amorphous HfO2 with 6.7 OH per nm², reaction acetone → acetone* (bound by its C and its O), 1.19 nm² cell by ωB97M-V//r2SCAN+rVV10 (remark: not checked against measurements; one patch of a glass that a learned potential made) → reaction energy with the products still adsorbed, referenced to the separated reactants -0.68 eV
pristine (100) surface of TiN, reaction [C6H5N]H* + TiBr4 → [C6H5N]TiBr3* + HBr at a full inhibitor layer of aniline (bound by aniline → C6H6N* + ½ H2; 4.5 per nm²), less one molecule per cell,, surface cell area 1.78 nm² by optB88-vdW//r2SCAN+rVV10 (remark: not checked against measurements) → ΔE_rxn (separated reactants → separated products) -0.71 eV
α-cristobalite SiO2(101) with 4.9 single silanols per nm², reaction O-H* + HfCp(NMe2)3 → O-Hf(C5H5)(NMe2)2* + HNMe2 (HfCp(NMe2)3 = (cyclopentadienyl)tris(dimethylamido)hafnium), 1.63 nm² cell by optB88-vdW//r2SCAN+rVV10 (remark: not checked against measurements) → reaction energy with the products still adsorbed, referenced to the separated reactants -2.34 eV, ΔE_rxn (separated reactants → separated products) -1.61 eV, by-product desorption energy 0.73 eV